Calculated properties

Formula	System	Theory	Remark	Valence band maximum of HfSe<sub>2</sub> relative to that of the polar layer [eV]	Energy of the highest HfSe<sub>2</sub> valence state with respect to the vacuum underneath the polar layer [eV]	CB offset of HfSe<sub>2</sub> measured from the polar layer's CB edge [eV]	E<sub>CBM</sub>(HfSe<sub>2</sub>) − E<sub>vac</sub>(below the polar layer) [eV]
heterostructure of monolayer HfSe<sub>2</sub> on polar monolayer CuBiP<sub>2</sub>Se<sub>6</sub>	polar layer strained into a √3×√3 on 1×1 coincidence cell at 30° rotation, its side without copper facing HfSe<sub>2</sub> and its dipole pointing the opposite way	HSE06 on r2SCAN+rVV10 geometries	not checked against measurements	0.181	-5.771	-0.795	-4.474